Computed values

We ran r2SCAN+rVV10 on a (001) slab of CrB-type SrSi (Cmcm) (slab thickness = 8.1 Å) (remark: doubtful: it includes the strain energy of another functional's geometry) and found that its γ_surf is 0.8 J m-2.
We ran WC on a (010) slab of TaNbP2 (Pc) (slab thickness = 9.4 Å) (remark: doubtful: it includes the strain energy of another functional's geometry) and found that its γ_surf is 2.6 J m-2.
When the (010) surface of FePdNi (Imm2) (8.8 Å film) is calculated with WC (remark: doubtful: it includes the strain energy of another functional's geometry), the γ_surf is 2.4 J m-2.
When a (010) slab of Pt2GeSi (P21/m) (slab thickness = 3.7 Å) is calculated with GGA-PBEsol (remark: doubtful: it includes the strain energy of another functional's geometry), the γ_surf is 1.3 J m-2.
We ran SevenNet-l3i5 (machine-learned potential) on a (001) slab of theta-Al2O3 (C2/m) (slab thickness = 11.0 Å) and found that its γ_surf is 1.4 J m-2. Experiment gives Al2O3 (phase not stated) a mean surface energy of 0.905 J/m² (polycrystal).
When a (100) slab of CsRbGa2S4 (C2) (slab thickness = 7.1 Å) is calculated with PBE+D4 (remark: doubtful: it includes the strain energy of another functional's geometry), the γ_surf is 0.2 J m-2.
We ran SevenNet-0 (machine-learned potential) on a (111) slab of Cu (slab thickness = 4.2 Å) and found that its γ_surf is 1.3 J m-2. Experiment gives Cu (Fm-3m) a mean surface energy of 1.725 J/m².
When a (11-20) slab of NaMoO2 (R-3m) (slab thickness = 7.1 Å) is calculated with GGA-PBEsol, the γ_surf is 1.3 J m-2.